Simulation summary

Q: What does GGA-PBE give for a (010) slab of MoGeO4 in Cmmm, orthorhombic (13.4 Å film) (remark: not the ground state)?
A: The average nearest-neighbor distance ⟨dNN⟩ is 1.912 Å, the separation of the film's two opposite outermost atomic planes is 12.87 Å and the minimum distance between any two atoms is 1.811 Å.

Q: What does GGA-PBEsol give for a (010) slab of MnP-type PdSi (6.9 Å film)?
A: The average nearest-neighbor distance ⟨dNN⟩ is 2.375 Å, the separation of the film's two opposite outermost atomic planes is 4.938 Å and the minimum distance between any two atoms is 2.348 Å.

Q: What does PBE+D3(BJ) give for a 2D sheet of vulcanite (CuTe) (1 layer)?
A: The average nearest-neighbor distance ⟨dNN⟩ is 2.589 Å, the height difference Δz between the highest and lowest atoms is 3.892 Å, the unit cell dimension a is 3.173 Å and the unit cell dimension b is 3.966 Å.

Q: What does GGA-PBEsol give for a (001) slab of Ru2GeSi in P21, monoclinic (4.8 Å film)?
A: The average nearest-neighbor distance ⟨dNN⟩ is 2.428 Å, the separation of the film's two opposite outermost atomic planes is 3.676 Å and the minimum distance between any two atoms is 2.373 Å.

Q: What does GGA-PBEsol give for the (100) surface of Zn5SeTe4 in I-4 (18.9 Å film)?
A: The average nearest-neighbor distance ⟨dNN⟩ is 2.514 Å, the separation of the film's two opposite outermost atomic planes is 18.60 Å and the minimum distance between any two atoms is 2.320 Å.

Q: What does GGA-PBEsol give for the (010) surface of NaLiTi2O4 in C2/m (7.3 Å film)?
A: The average nearest-neighbor distance ⟨dNN⟩ is 1.984 Å, the separation of the film's two opposite outermost atomic planes is 6.472 Å and the minimum distance between any two atoms is 1.872 Å.

Q: What does GGA-PBE give for a (11-20) slab of CdZn4S4Te in R3m, rhombohedral (8.0 Å film)?
A: The average nearest-neighbor distance ⟨dNN⟩ is 2.357 Å, the separation of the film's two opposite outermost atomic planes is 7.191 Å and the minimum distance between any two atoms is 2.261 Å.

Task: estimate the GGA-PBEsol result for a (11-20) slab of Ga2AlSbAs2 in P3m1, trigonal (8.3 Å film).
Answer: average nearest-neighbor distance ⟨dNN⟩ 2.481 Å, separation of the film's two opposite outermost atomic planes 7.274 Å and minimum distance between any two atoms 2.430 Å

Q: What does GGA-PBE give for a (010) slab of ZrTiN2O in Cc, monoclinic (10.8 Å film)?
A: The average nearest-neighbor distance ⟨dNN⟩ is 1.969 Å, the separation of the film's two opposite outermost atomic planes is 9.663 Å and the minimum distance between any two atoms is 1.853 Å.

Task: estimate the GGA-PBE result for a (010) slab of LiSbSe2 in P21/m, monoclinic (14.4 Å film).
Answer: average nearest-neighbor distance ⟨dNN⟩ 2.630 Å, separation of the film's two opposite outermost atomic planes 11.45 Å and minimum distance between any two atoms 2.529 Å

Q: What does GGA-PBEsol give for a (010) slab of PdNiGe2 in Pmc21, orthorhombic (18.0 Å film)?
A: The average nearest-neighbor distance ⟨dNN⟩ is 2.394 Å, the separation of the film's two opposite outermost atomic planes is 16.70 Å and the minimum distance between any two atoms is 2.345 Å.

Task: estimate the GGA-PBEsol result for a (001) slab of Zr2Ti3N5 in C2/m, monoclinic (19.5 Å film).
Answer: average nearest-neighbor distance ⟨dNN⟩ 2.087 Å, separation of the film's two opposite outermost atomic planes 18.47 Å and minimum distance between any two atoms 1.946 Å

Q: What does GGA-PBE give for a (010) slab of FeNiB2 in Pmn21, orthorhombic (5.2 Å film) (remark: doubtful)?
A: The average nearest-neighbor distance ⟨dNN⟩ is 1.919 Å, the separation of the film's two opposite outermost atomic planes is 4.063 Å and the minimum distance between any two atoms is 1.801 Å.

Task: estimate the GGA-PBEsol result for a (10-10) slab of 6H-ZnS in P63mc, hexagonal (4.4 Å film).
Answer: average nearest-neighbor distance ⟨dNN⟩ 2.178 Å, separation of the film's two opposite outermost atomic planes 3.877 Å and minimum distance between any two atoms 2.069 Å

Q: What does GGA-PBE give for the (11-20) surface of CuPt-ordered Ga2AsSb in R3m (6.4 Å film)?
A: The average nearest-neighbor distance ⟨dNN⟩ is 2.540 Å, the separation of the film's two opposite outermost atomic planes is 4.936 Å and the minimum distance between any two atoms is 2.471 Å.

Task: estimate the GGA-PBEsol result for the (110) surface of AlN in F-43m (9.3 Å film).
Answer: average nearest-neighbor distance ⟨dNN⟩ 1.848 Å, separation of the film's two opposite outermost atomic planes 7.725 Å and minimum distance between any two atoms 1.788 Å

Q: What does GGA-PBE give for a film, in (100) orientation, of AgCuAl (about 8 Å thick, with Ni for the outermost Ag)?
A: The average nearest-neighbor distance ⟨dNN⟩ is 2.530 Å, the height difference Δz between the highest and lowest atoms is 6.292 Å and the distance from a substituted site to the nearest host atom in the film is 2.447 Å.

Task: estimate the GGA-PBEsol result for a (001) slab of low cristobalite (SiO2) (8.7 Å film).
Answer: average nearest-neighbor distance ⟨dNN⟩ 1.602 Å, separation of the film's two opposite outermost atomic planes 7.872 Å and minimum distance between any two atoms 1.529 Å

Task: estimate the PBE+D3(BJ) result for a 2D sheet of 3R-MoSSe (4 layers).
Answer: average nearest-neighbor distance ⟨dNN⟩ 2.446 Å, height difference Δz between the highest and lowest atoms 21.75 Å and mean interlayer spacing ⟨d⟩ 6.169 Å

Task: estimate the GGA-PBEsol result for a (11-20) slab of In2Ga2AlP5 in R3m, rhombohedral (4.0 Å film).
Answer: average nearest-neighbor distance ⟨dNN⟩ 2.335 Å, separation of the film's two opposite outermost atomic planes 2.674 Å and minimum distance between any two atoms 2.284 Å

Task: estimate the GGA-PBEsol result for a film, in (001) orientation, of ThSb (about 13 Å thick, with Sn for the outermost Sb).
Answer: average nearest-neighbor distance ⟨dNN⟩ 3.119 Å, height difference Δz between the highest and lowest atoms 9.818 Å and distance from a substituted site to the nearest host atom in the film 3.169 Å

Q: What does GGA-PBE give for a (010) slab of Pt2SiGe in Pmc21, orthorhombic (18.3 Å film)?
A: The average nearest-neighbor distance ⟨dNN⟩ is 2.430 Å, the separation of the film's two opposite outermost atomic planes is 16.80 Å and the minimum distance between any two atoms is 2.342 Å.

Q: What does GGA-PBE give for a (11-20) slab of ZrNbN2 in P-6m2, hexagonal (6.1 Å film)?
A: The average nearest-neighbor distance ⟨dNN⟩ is 2.101 Å, the separation of the film's two opposite outermost atomic planes is 4.589 Å and the minimum distance between any two atoms is 2.007 Å.

Q: What does GGA-PBEsol give for the (11-20) surface of Mg3SSeTe in P3m1 (6.4 Å film)?
A: The average nearest-neighbor distance ⟨dNN⟩ is 2.496 Å, the separation of the film's two opposite outermost atomic planes is 5.015 Å and the minimum distance between any two atoms is 2.365 Å.